Computed values

With r2SCAN, we obtain for ScBiB2S6 (R-3, No. 148) a high-frequency dielectric constant of 8.14.
Calculations on CsRbNa2(O2)2 (P-3m1) with r2SCAN yield a high-frequency dielectric constant of 2.74, a lowest zone-center optical phonon frequency of 46 cm^-1 and a highest Γ-point phonon frequency including LO–TO splitting of 808 cm^-1.
Calculations on HfAgCsS3 (Cmcm, No. 63) with r2SCAN yield a high-frequency dielectric constant of 6.24.
Calculations on La2CoAlO6 (R-3) with r²SCAN+U yield a high-frequency dielectric constant of 5.20, a lowest zone-center optical phonon frequency of 52 cm^-1 and a highest Γ-point phonon frequency including LO–TO splitting of 761 cm^-1.
With r2SCAN, we obtain for lead chloride iodide (PbICl) (P4/nmm, No. 129) a high-frequency dielectric constant of 6.61.
With r2SCAN, we obtain for niobium dioxyfluoride (NbO2F) (P4/mmm, No. 123) a high-frequency dielectric constant of 4.95, a min. optical phonon freq. of -286 cm^-1, a highest Γ-point phonon frequency including LO–TO splitting of 932 cm^-1, a maximum principal refractive index n_max of 2.46 and a maximum principal value of the niobium Born effective charge tensor of 11.22 e.
Calculations on carbon nitride (C3N4) (I-42m, No. 121) with r2SCAN yield a high-frequency dielectric constant of 5.08, a lowest zone-center optical phonon frequency of 658 cm^-1, a highest Γ-point phonon frequency including LO–TO splitting of 1308 cm^-1 and an average frequency ω_avg of the polar lattice vibrations of 982 cm^-1.
Calculations on cubic lead magnesium tungstate with HSE06 yield a high-frequency dielectric constant of 5.55, a lowest zone-center optical phonon frequency of -122 cm^-1 and a highest Γ-point phonon frequency including LO–TO splitting of 867 cm^-1.
Calculations on NbO2 (P21/c) with r2SCAN yield a high-frequency dielectric constant of 11.05. When NbO2 (low-temperature tetragonal, I41/a) is measured, the electronic permittivity is 7.4 (along c, 298 K, IR reflectance oscillator fit).
With r2SCAN, we obtain for Sn2Hg3K2F12 (C2/m, No. 12) a high-frequency dielectric constant of 2.97, a lowest zone-center optical phonon frequency of 17 cm^-1 and a highest Γ-point phonon frequency including LO–TO splitting of 602 cm^-1.
Calculations on mercuric chloride (HgCl2) (Pnma, No. 62) with r2SCAN yield a high-frequency dielectric constant of 3.66.
With r2SCAN, we obtain for OsCs2O4 (I-42d, No. 122) a high-frequency dielectric constant of 2.56, a lowest zone-center optical phonon frequency of 36 cm^-1 and a highest Γ-point phonon frequency including LO–TO splitting of 885 cm^-1.